Computed values

When amorphous Al60Ti40 (without spin, neighbours within 0.45 Å of the summed covalent radii) is calculated with r2SCAN (remark: a learned potential made the glass), the mean number of Al neighbours of Al is 3.84, the mean number of Ti neighbours of Al is 5.49, the mean number of Al neighbours of Ti is 8.24 and the mean number of Ti neighbours of Ti is 4.68.